First-principles data

At the r2SCAN meta-GGA level, Si substituting for Ta in amorphous Ta₅₀N₃₂O₁₈ (mean over sites) (remark: a learned potential made the glass) shows a Bader effective charge of Si, positive for electron loss of 1.02 e, a volume of the Bader basin of Si of 10.8 Å³, a magnetic moment of the silicon atom, m(Si) of 0.0 μB and a nearest-neighbor distance of Si of 2.00 Å.
According to PBE0-D4//rev-vdW-DF2, solid Ni(C7H14NS2)2 (C7H14NS2 has SMILES CCCCN(CC)C(=S)[S-]) (molecular crystal, space group P21/c, 2 formula units per primitive cell) (remark: the same calculation in rev-vdW-DF2 missed its lab check on differences between like compounds) has an energy of sublimation in the static-lattice approximation of 174.2 kJ mol⁻¹, a Δ_subH at 298 K of 171.0 kJ mol⁻¹ and a ΔE_disp (D4 part of the static sublimation energy) of 178.9 kJ mol⁻¹.
At the rev-vdW-DF2 on r2SCAN+rVV10 geometries level, the reaction Si-H + NH3 → Si-NH2 + H2 of one molecule with one Si-H bond in hydrogenated amorphous silicon carbonitride (a-SiCN:H, 21 at.% H, Si₄₆N₃₂C₂₆H₂₈ cell) (at one 1.49 Å bond picked for a low transition state, with the attacked Si bonded to 1 H and 3 C, and the leaving H to 1 Si) (remark: barely checked against measurements; the glass is a bond-switching model; other bonds change too; this glass's gap and easiest reactions may be those of defects; probably about 0.2 eV too low, to judge by coupled cluster on molecules; the highest of 2 saddles) shows an energy of the transition state with respect to the separated reactants (free molecule and glass) of 0.95 eV and a reaction barrier measured from the molecule's most stable state beside the bond of 1.28 eV.
At the r2SCAN+rVV10 level, the reaction N-H* + HfCl4 → N-HfCl3* + HCl at a full inhibitor layer of pivalic acid (bound by tBuCOOH + NH2* → C5H9O2* + NH3; 3.4 per nm²) on amorphous Si₃N₄, surface groups: 4.3 NH₂/nm² + 4.3 NH/nm² (1.16 nm² cell) (remark: not checked against measurements; from a constrained structure, not a true saddle; its edge-sharing tetrahedra may be unusually reactive; one patch of a glass that a learned potential made; the slab has a lower form) shows an apparent activation energy relative to the separated reactants of 3.11 eV, an activation energy from the adsorbed state of 3.49 eV and a ΔE_TS = E_TS(with inhibitor) − E_TS(without inhibitor), best site on each surface of 4.40 eV.
At the HSE06 hybrid DFT level, interstitial gold (Auᵢ) in quartz (silicon dioxide) in P3₂21, #154 (charge 0, spin 1/2, about C1 symmetry, nucleus: O with 2 Si at 1.62 to 1.63 Å, 2.65 Å from the atom with the most spin) (remark: this charge is never the stable one) shows a ¹⁷O isotropic hyperfine coupling constant of -17.5 MHz, a uniaxial hyperfine constant b of the oxygen-17 nucleus (A∥ = a + 2b) of -2.22 MHz, a ¹⁷O NQCC of -5.57 MHz, an asymmetry parameter of the electric-field-gradient (EFG) tensor of 0.26, a ∫(ρ↑ − ρ↓) dV over the atom's Voronoi cell of 0.021 electrons and a PAW-sphere s spin population of the atom of 0.002 electrons.
At the r2SCAN-D4/SMD//B3LYP-D4 level, the aqueous cleavage of the Si-O bond of Si(CH3)3-OSi(OH)3 (a cluster model of a silylated oxide or low-k film) by NH3 (3 further explicit waters, etchant at 1 mol/L, direct path with no adduct) (remark: this method missed its lab check; the change with temperature is unreliable) shows a log10 of the per-bond transition state theory rate in s⁻¹ at 80 °C in 1 M etchant of -4.3.
According to optB88-vdW//rev-vdW-DF2, C₂H₄ adsorbed on the Al-terminated (001) face of θ-CuAl₂ after oxygen preadsorption to 10.9 atoms per nm² (1.46 nm² cell) (remark: the same calculation in rev-vdW-DF2 missed its lab check on clean surfaces; the surface itself rearranges; the layer rearranges into a higher form than its reference, and a lower one may exist; the layer has a lower arrangement that the search missed; may include a further rebuilding of the surface) has an adsorption energy, with more negative values meaning stronger binding of -0.87 eV and a change in adsorbate binding energy from the clean surface (positive = weakened, negative = strengthened) of 0.36 eV.
At the HSE06+rVV10 on r2SCAN+rVV10 geometries level, a single W adatom on free-standing pristine monolayer 1H-MoS₂ under 4% biaxial tensile strain (remark: the same calculation in r2SCAN+rVV10 missed its lab check) shows a binding strength at the deepest site, measured from the isolated atom (positive if bound) of 5.12 eV and a transition-state energy for penetration relative to the free atom of -3.08 eV.
At the DFT (PBEsol) level, a single W adatom on Mo(110) with Sn in a quarter of its top layer (remark: the same calculation in r2SCAN+rVV10 missed its lab check on metal adatoms; the added element's arrangement is assumed) shows an energy of adsorption from the free atom (negative for stable adsorption) of -6.524 eV.
According to r2SCAN+rVV10, an antipolar Pbca Hf₀.₅Zr₀.₅O₂ (001) slab in vacuum (6 cation layers) (indexed on a 10.0 × 5.2 × 5.1 Å cell, Hf and Zr in alternate planes, at +3% biaxial strain, bare) (remark: the same calculation in HSE06 missed its lab check; the k-mesh can miss a band edge) has an IP (bulk VBM, average of both sides) of 8.19 eV.
According to HSE06 ΔSCF on r2SCAN+rVV10 geometries, a C atom (bonded to 3 H and Si; one of 3 alike) of intact adsorbed SiMe3(NMe2) on clean amorphous InGaZnO₄ surface (coverage 0.86 per nm²) (remark: its lab check passed, but had no case like this; one small patch, and a learned potential made the glass) has a C 1s core ionization energy (relative to the vacuum level of the surface with no adsorbate, calibrated using one experimental peak) of 290.09 eV.
According to LAK, BaPt2Cd4 in P42/mnm (r2SCAN structure) has a ⟨v_F⟩ of 8.18 ×10⁵ m/s.
According to transition-state theory on r2SCAN+rVV10, the reaction Ru(EtCp)(dmpd) → C14H19Ru* + H* (by C-H scission; Ru(EtCp)(dmpd) = (2,4-dimethylpentadienyl)(ethylcyclopentadienyl)ruthenium) at a full inhibitor layer of trimethoxy(propyl)silane (bound by Si(nPr)(OMe)3 → SiC6H15O3* + ½ H2; 1.9 per nm²) on clean Ru(0001) surface (1.57 nm² cell, gas at 10 Pa) (remark: not checked against measurements; an unconfirmed saddle; with estimated vibrations) has an Arrhenius activation energy of the reaction from the adsorbed state at 250 °C of 1.68 eV, a log10 of the pre-exponential factor for the reaction from the adsorbed state in s⁻¹ at 250 °C of 14.0, a lg(k/s⁻¹) for the reaction starting from the adsorbed state, 250 °C of -2.2 and a log10 γ (γ = reaction probability per collision) at 250 °C of -14.8.
According to PBE0-D3(BJ), the gas-phase reaction LaCp2(OSiMe3) → LaCp2 + OSiMe3 (remark: not checked against measurements) has a DH_298 (bond dissociation enthalpy) of 522.0 kJ mol⁻¹ and a ΔS_rxn at 298 K and 1 bar of 147 J/(mol K).
At the HSE06 ΔSCF on r2SCAN geometries level, an O atom (of a hydroxyl; neighbours Ga at 1.94 Å (which has 5 O), In at 2.33 Å (6 O), In at 2.62 Å (4 O); H at 1.012 Å; 1.01 Å from the defect) at interstitial H (charge -1; as a hydroxyl; nearest metals Ga at 2.4 Å, In at 2.5 Å, Ga at 2.6 Å, In at 2.6 Å and In at 2.7 Å) in amorphous In-Ga mixed oxide with a molar In-to-Ga ratio of 2:1 (remark: a learned potential made the glass; metals trap two of the electrons, and in HSE06 such forms are almost never as stable as charge +1; without the cell's charged background, about 0.2 eV higher per unit of positive charge) shows an O 1s core-level shift (CLS) from the mean O binding energy in the pristine film of 0.46 eV.
At the PBEsol on rescaled r2SCAN geometries level, a free-standing 2.28 nm thick (100) film of Rh in Fm-3m (12 atomic layers, 300 K, current along [011]) (remark: not checked against measurements) shows a width-normalized ballistic conductance at ΔE_F = -0.2 eV of 52.1 G₀/nm, a width-normalized ballistic conductance at ΔE_F = -0.1 eV of 52.9 G₀/nm, a width-normalized ballistic conductance at ΔE_F = +0.1 eV of 53.3 G₀/nm and a width-normalized ballistic conductance at ΔE_F = +0.2 eV of 54.2 G₀/nm.
At the rev-vdW-DF2 level, the reaction SiHCl* → SiH* + Cl* on Si-terminated hexagonal MoSi2(10-11) (remark: not checked against measurements) shows a ΔE_rxn (species adsorbed separately) of -0.51 eV.
At the DD-r2SCAN level, a pair made of a substitutional phosphorus impurity at the silicon site and interstitial hydrogen (P_Si–Hᵢ) in 4H-carborundum (on the hexagonal site of Si, net spin 0 μB at charge +2 and 1 μB at charge +1, in a metastable form at charge +2) (remark: one charge is never the lowest (negative U); the pair isn't bound at some charges; such values missed their lab check) shows a Franck-Condon photoionization energy for electron release from charge +1 of 3.18 eV and a vertical photoluminescence energy for hole capture at charge +1 of 0.32 eV.
According to harmonic transition-state theory on optB88-vdW//rev-vdW-DF2, the dissociation of adsorbed C₂H₅ into adsorbed C₂H₄ and H on the Al/Ni-terminated NiAl(110) surface (remark: the same calculation in rev-vdW-DF2 missed its lab check on barriers) has a log₁₀ of the forward rate constant k_f (s⁻¹) at 200 °C of 3.5, a log₁₀ of the forward rate constant k_f (s⁻¹) at 300 °C of 5.0, a log₁₀ of the forward rate constant k_f (s⁻¹) at 400 °C of 6.1 and a log₁₀(k_−1/s⁻¹), reverse step, per site with θ = 1 for each reacting adsorbate, T = 300 °C of 6.3.
At the HSE06 on r2SCAN+rVV10 geometries level, tetragonal (P42/nmc) HfO2 (stress-free) (remark: the same calculation in r2SCAN+rVV10 missed its lab check) shows an energy difference from the polar Pca2_1 phase, E − E(Pca2_1) of 77.2 meV per formula unit.
At the r2SCAN meta-GGA level, a Zn atom (with a share of the trapped electrons; neighbours O at 1.95, 2.02 and 2.27 Å; nearest metal In at 2.60 Å; 3.53 Å from the defect) at interstitial H (charge -1; as a hydroxyl; nearest metals Zn at 2.4 Å, Zn at 2.5 Å, Zn at 2.6 Å, Ga at 2.6 Å and Zn at 3.0 Å) in amorphous In-Ga-Zn oxide (In:Ga:Zn = 1:3:6) (remark: such values missed their lab check; a learned potential made the glass; metals trap two of the electrons, and in HSE06 such forms are almost never as stable as charge +1; includes a lasting rearrangement of the glass; the sign means little, as η is near 1) shows a zinc-67 quadrupolar coupling C_Q of -24.4 MHz and an EFG tensor asymmetry of 0.93.
According to B2GP-PLYP-D3(BJ)//ωB97X-D3(BJ), the gas-phase dissociative ionization e⁻ + IrMeF3 → IrF3⁺ + CH3 + 2 e⁻ (remark: not checked against measurements; includes a large, rough spin-orbit shift; a ground state's spin is unsure) has a thermochemical onset at 0 K of 12.87 eV.
At the RPBE//rev-vdW-DF2 level, C6* chain formation from the C6* ring on aluminum-terminated Al₃Ta(110) (chain-C6: a chain of bare carbon atoms, ring-C6: a ring of bare carbon atoms) (remark: not checked against measurements) shows a ΔE_rxn (species adsorbed separately) of -1.21 eV.
According to rev-vdW-DF2 on r2SCAN+rVV10 geometries, the reaction Si-C + HF → Si-F + H-C of one molecule with one Si-C bond in amorphous Si₄₂C₁₀O₆₄ cell representing H-free SiOC with 9 at.% C (at one 1.89 Å bond picked as typical, with the attacked Si bonded to 2 O and 2 C, and the leaving C to 4 Si at angles of 82°, 112° and 120° to the bond) (remark: the same calculation in r2SCAN+rVV10 missed its lab check on reaction energies; the glass is a bond-switching model) has a reaction energy ΔE referenced to the isolated molecule and the bare glass, negative if favorable of -0.14 eV.
According to LAK on r2SCAN geometries, an O atom (bonded to 1 In and 2 Ga; 3.52 Å from the defect) at an O vacancy holding one H (charge +1; as H on metal; the missing O was bonded to 1 In, 1 Ga and 2 Zn; nearest metals Zn at 1.9 Å, Zn at 1.9 Å, In at 2.3 Å, Ga at 2.9 Å and Ga at 3.6 Å) in a-InGaZnO (In:Ga:Zn = 1:1:2) (remark: such values missed their lab check; a learned potential made the glass) has a ¹⁷O quadrupolar coupling constant C_Q of 3.64 MHz.
At the r2SCAN-D4//ωB97X-D3(BJ) level, the gas-phase dissociative ionization e⁻ + IrClBr2 → IrClBr⁺ + Br + 2 e⁻ (remark: not checked against measurements; a ground state's spin is unsure) shows a thermochemical onset at 0 K of 11.84 eV.
According to BEEF-vdW on rev-vdW-DF2 geometries, an ordered monolayer of the aminosilane C12H29NSi (O-H* + R-SiMe2(NMe2) → O-SiMe2R* + HNMe2, R = octyl) on hydroxylated α-Al₂O₃(0001) surface with 15.3 bridging OH groups per nm² (2.04 molecules per nm², 2 per cell) (remark: not checked against measurements) has a ΔE_rxn per molecule (vs uncoated surface + gas, negative if favourable) of -0.47 eV.
According to r2SCAN+rVV10, a shorted capacitor of wurtzite Al0.67Sc0.33N (0001) between Hf(0001) electrodes (8 cation planes thick, ordered alloy with zigzag chains of the rarer cation, hcp Hf strained to fit the film, single domain) (remark: not checked against measurements; an interface reacted; a band edge is near the Fermi level in r2SCAN+rVV10, so carriers may spill into the film) has an out-of-plane zero-field polarization of the structure at the film center, relative to the layered hexagonal phase of 107.9 μC/cm2 and an electric flux density D at mid-thickness of the film of 110.0 μC/cm2.
According to rev-vdW-DF2 on r2SCAN+rVV10 geometries, the reaction Si-N + H2S → Si-SH + H-N of one molecule with one Si-N bond in hydrogenated silicon nitride glass (SiN:H, H atomic fraction 20%) represented by Si₄₄N₆₂H₂₆ (at one 1.79 Å bond picked for a low transition state, for a low product and as typical, with the attacked Si bonded to 1 H and 3 N, and the leaving N to 1 H and 2 Si at angles of 109° and 136° to the bond) (remark: the same calculation in r2SCAN+rVV10 missed its lab check on reaction energies; the glass is a bond-switching model; includes a lasting rearrangement of the glass) has a reaction energy ΔE referenced to the isolated molecule and the bare glass, negative if favorable of -0.83 eV.
At the r2SCAN+rVV10//rev-vdW-DF2 level, the dissociation step *CHCHCHCC → *CHCHCH + *C2 on the (111) facet of NiSi terminated by both Ni and Si (remark: the same calculation in rev-vdW-DF2 missed its lab check) shows a forward activation barrier from the adsorbed reactant of 1.47 eV.
According to TASK on r2SCAN geometries, P-4m2 Si₃Ge doped with 1.5×10²¹ cm⁻³ N (12.5% of the Ge sites) (ordered alloy, periodic array of neutral dopants, at the undoped r2SCAN lattice, site symmetry m, no spin-orbit coupling) (remark: not checked against measurements; another form is close in energy, and other methods may prefer it) has a dopant-induced VB edge shift (host-core reference) of -0.106 eV, a remaining spectral weight at the top of the valence band of 78 %, a projection of the VBM state onto N of 3.4 %, a minority-minus-majority spin splitting of the valence band maximum (VBM) of -0.027 eV, a CBM shift upon doping, with host-core alignment of -0.072 eV and a remaining spectral weight at the bottom of the conduction band of 53 %.
According to ωB97M-V without VV10//ωB97X-D3(BJ), gaseous SiMe2(iBu) (name: isobutyldimethylsilicon) has a net dipole moment of 0.64 D.